Within DFT-PBEsol, the band of the rock of CH3 bonded to Si (mixed with the antisymmetric Si-C stretch of CH3 bonded to Si; the 2nd highest in wavenumber of 3 such; 2 modes per cell) at the reacting site before the step O-SiMe3* + BCl3 → O-BCl2* + SiMe3Cl (earlier: SiMe3(NMe2) binds at O-H and loses NMe2 as HNMe2) on Q³ α-cristobalite SiO2(101) surface (4.9 SiOH nm⁻²) (slab model with a cell area of 1.6 nm²) (remark: not checked against measurements; rough, from few k-points) is found to have an infrared intensity per cell, sum of the two in-plane polarizations of 74 km/mol.